First-principles data

crystal & space group & functional & result \\
\hline
AlAu$_2$Mg$_2$ & P4/mbm, no. 127 & r2SCAN & average Mg Bader charge 1.60 e; average Au Bader charge -2.24 e; average Al Bader charge 1.28 e \\
KLiO$_3$Pu & P2$_1$/m, no. 11 & r²SCAN+U & oxygen 2p occupation number per atom 4.9; oxygen 2p band centre (filled states only, valence band top at zero) -2.90 eV \\
HfMgPt$_2$ & P4/mmm, no. 123 & r2SCAN & imaginary part of the interband dielectric function at 3 eV 7.4; imaginary part of the interband dielectric function at 5 eV 9.9 \\
Sr2Pd2In & Fdd2 & r2SCAN & (ρλ)_max (worst transport axis) 47.0 ×10⁻¹⁶ Ω m² \\
Al$_{11}$Y & I4$_1$/amd, no. 141 & r2SCAN & 4d-projected local density of states at the Fermi level per eV per yttrium atom 0.65; 3p-projected local density of states at the Fermi level per eV per aluminum atom 0.25 \\
Ga$_2$ScTi & P4/mmm, no. 123 & r2SCAN & (ρλ)_max (worst transport axis) 37.8 ×10⁻¹⁶ Ω m² \\
α-ZnP2 & P43212 & r2SCAN & average electron effective mass 0.95 m₀ \\
SeTeW & C2/m, no. 12 & r²SCAN+rVV10 & free-carrier plasma energy without interband screening 1.87 eV; minimum Drude plasma frequency over polarization directions 1.03 eV; energy of the lowest plasmon mode 20.54 eV; fraction of incident sunlight absorbed by an opaque specimen 64 %; visible transmittance T$_{vis}$ at a film thickness of 10 nm 45 %; width of the photon-energy range with hyperbolic dispersion 0.00 eV \\
PdSiZr & Pnma, no. 62 & r2SCAN & real part of the dielectric function at 633 nm 1.8; imaginary part of the dielectric function at 633 nm 24 \\
Li$_2$MoNpO$_6$ & R3, no. 146 & r2SCAN & size of the spin moment per neptunium atom with spin-orbit interaction included 2.32 μB \\
TeO2 & C2/c & r²SCAN+rVV10 & average electron effective mass 0.53 m₀ \\
Ca2Pd5Zn2Ga & P4/mbm & r2SCAN & colour parameter L* 79; CIELAB a* 5; b* value 3; C* 6 \\